Q: What does HISS give for Mg2AgZn2Hg in C2/m?
A: The lowest ω_opt(Γ) (< 0 if imaginary) is 13.40 cm⁻¹.

Task: estimate the PBEsol result for In3Al2GaN6 in C2/m.
Answer: calculated minimum direct band gap 1.265 eV

Task: estimate the MACE-MPA-0 (machine-learned potential) result for AgYGaSn in Pmmm.
Answer: lowest ω_opt(Γ) (< 0 if imaginary) 67.14 cm⁻¹

Task: estimate the GFN1-xTB (tight binding) result for beta-Sn (biaxially strained by +2% in the (110) plane).
Answer: lowest ω_opt(Γ) (< 0 if imaginary) -56.12 cm⁻¹

Q: What does PET-OMat-S (machine-learned potential) give for Ni4AuAl3 in P4/mmm?
A: The bulk modulus K is 158 GPa.

Q: What does r²SCAN+D3(BJ) give for BaRhO2 in Cmcm?
A: The DOS within ~0.2 eV of E_F is 0.452 states/eV per atom.

Task: estimate the LDA result for HfIr2Ga in I4/mmm (biaxially strained by -2.4% in the (001) plane).
Answer: cell volume per atom 14.7 A^3/atom

Task: estimate the LDA result for Ni5PdCu2 in I4/mmm (remark: doubtful: it includes the strain energy of another functional's geometry).
Answer: formation enthalpy 0.06 eV/atom

Task: estimate the r²SCAN+D3(BJ) result for CsBrF2 in P63/mmc.
Answer: mean clamped-ion dielectric constant 2.150, static refractive index n(0) averaged over directions 1.466 and birefringence n_∥ − n_⊥ relative to the optic axis 0.179

Task: estimate the HSE06 result for Mg2NiAu in Fm-3m.
Answer: calculated VBM–CBM gap 0.00 eV

Q: What does r2SCAN give for Ti2PtAg in P4/mmm?
A: The ρ_0λ within the basal plane is 6.529 10⁻¹⁶ Ω m² and the ρ_0λ along c is 6.977 10⁻¹⁶ Ω m².

Task: estimate the PBEsol result for HfSn2GeO8 in Cmm2.
Answer: cell volume per atom 11.6 A^3/atom

Q: What does HSE06+BSE give for RbHgBiF6 in P312?
A: The ground-state direct-exciton binding energy is 1.994 eV, the photon energy of the first optically allowed exciton resonance is 2.972 eV and the n at 589 nm including e–h interaction is 1.793.

Task: estimate the vdW-DF-cx result for La2RhGa in Amm2.
Answer: DOS within ~0.2 eV of E_F 0.810 states/eV per atom and ⟨v_F⟩ 3.025 10⁵ m/s

Task: estimate the HISS result for zinc-blende AlP in F-43m (+1.5% shear strain between [110] and [001]).
Answer: calculated VBM–CBM gap 2.56 eV
Measurements on unstrained AlP (F-43m) find a band gap of 2.5 eV (0 K).

Task: estimate the r2SCAN result for InGaAlAs3 in Cc (remark: doubtful).
Answer: static dielectric constant κ 12.9